Calculated properties

Q: What does G0W0 from HSE06 give for alpha-iron tetraphosphide (based on the r2SCAN crystal structure)?
A: The calculated energy gap is 1.87 eV.
As measured, FeP4 (P21/c) has a band gap of 0.32 eV (monoclinic, 300 K, thermal gap, twice the resistivity activation energy, resistivity vs temperature).

Q: What does DFT (r2SCAN) give for Sn₂PtY (space group #63)?
A: The platinum electric field gradient (V_zz) is 5.96 ×10²¹ V/m² and the EFG asymmetry (Pt) is 0.87.

Task: estimate the B3LYP result for ferberite (FeWO4) (space group P2/c) (on the r2SCAN+U structure).
Answer: calculated energy gap 2.49 eV

Q: What does r²SCAN+rVV10 give for K2Pd3Se4 (space group Fddd)?
A: The one-dimensional rms displacement of Pd atoms at 298 K is 0.123 Å and the one-dimensional rms displacement of Se atoms at 298 K is 0.131 Å.

Task: estimate the DFT (r2SCAN) result for the 197Au Mössbauer spectrum of PtAuZn2 (space group Pmm2).
Answer: quadrupolar splitting for Au -0.43 mm/s, gold electric field gradient (V_zz) -3.65 ×10²¹ V/m² and EFG asymmetry (Au) 0.83

Task: estimate the DFT (r2SCAN) result for LaRh3Pt2 (space group P6/mmm).
Answer: platinum electric field gradient (V_zz) -13.6 ×10²¹ V/m² and EFG asymmetry (Pt) 0.00

Q: What does r²SCAN+rVV10 give for Lu(OH)2Cl (space group Pnma) (at 300 K)?
A: The percentage contribution of four-phonon processes to the scattering of heat-carrying phonons is 7 and the tunnelling contribution as a percentage of thermal conductivity is 4.

Q: What does r²SCAN with HSE06 band edges give for a tungsten-for-antimony substitution (WSb) in BiBaSbO₆ (space group #163) (assuming phase equilibrium with the bulk decomposition products)?
A: The E_form (E_F at midgap) is 0.64 eV.